Simulation summary

Al(CH3)2Cl* → Al(CH3)Cl* + CH3* on CH2CHCH2-precovered (3.2 nm⁻²) Al/Ni-terminated NiAl(110), 0.94 nm² cell / rev-vdW-DF2 (remark: the barrier may be too high, as the path starts above the reactants' lowest state; the saddle has no imaginary mode on a rigid slab) / aluminum-carbon distance in the activated complex (bond being broken) 2.98 angstrom / net atomic Bader charges summed over the adsorbate in the transition state 0.15 e / ZPE correction to E_a,fwd 0.01 eV